{"compound": "GaBe2NaCl6", "space_group": "C2/c", "method": "HSE06", "theoretical bandgap energy [eV]": 5.3}
{"compound": "MnRb2Se2S", "space_group": "P-1", "method": "HSE06", "theoretical bandgap energy [eV]": 1.0}
{"compound": "ponomarevite (Cu4K4OCl10)", "method": "HSE06", "theoretical bandgap energy [eV]": 3.0}
{"compound": "MnLa3Si2", "space_group": "Pnma", "method": "r2SCAN", "theoretical bandgap energy [eV]": 0.0}
{"compound": "KSmSe4", "space_group": "P4/nbm", "method": "HSE06", "remark": "4f levels left out", "theoretical bandgap energy [eV]": 1.3}
{"compound": "YVFe11", "space_group": "Imm2", "method": "r2SCAN", "theoretical bandgap energy [eV]": 0.0}
{"compound": "VMn2NaF8", "space_group": "Cmmm", "method": "HSE06", "theoretical bandgap energy [eV]": 3.4}
{"compound": "PtCd2Na3O6", "space_group": "C2/m", "method": "HSE06", "theoretical bandgap energy [eV]": 0.0}
{"compound": "Tl2WBr4Cl2", "space_group": "C2/m", "method": "HSE06", "theoretical bandgap energy [eV]": 1.1}
{"compound": "AlZnCoZr", "space_group": "F-43m", "method": "HSE06", "theoretical bandgap energy [eV]": 0.0}
{"compound": "CuRbCl2F", "space_group": "I4/mcm", "method": "HSE06", "theoretical bandgap energy [eV]": 3.4}
{"compound": "C20H18FeO", "space_group": "P2_1", "method": "HSE06", "theoretical bandgap energy [eV]": 4.0}
{"compound": "Ca2OBrF", "space_group": "C2/m", "method": "HSE06", "theoretical bandgap energy [eV]": 5.2}
{"compound": "C14H14O3", "space_group": "P-1", "method": "HSE06", "theoretical bandgap energy [eV]": 2.8}
{"compound": "YbRh(CO3)2", "space_group": "P-1", "method": "r2SCAN", "theoretical bandgap energy [eV]": 0.0}
{"compound": "MgTiO3", "space_group": "I4/mcm", "method": "r2SCAN", "theoretical bandgap energy [eV]": 2.6, "experiment": "MgTiO3 (R-3): band gap = 3.7 eV (298 K)"}